SiO2(101) (α-cristobalite, 4.9 single silanols/nm²), band of the antisymmetric C-H stretch of CH3 bonded to Si (6 modes per cell) at the reacting site before the step O-SiMe3* + SiH2Cl2 → O-SiH2Cl* + SiMe3Cl (earlier: SiMe3(NMe2) binds at O-H and loses NMe2 as HNMe2), 1.6 nm² supercell
functional: PBEsol
remark: not checked against measurements
IR band intensity per simulation cell (electric field along the surface normal): 7.7 km/mol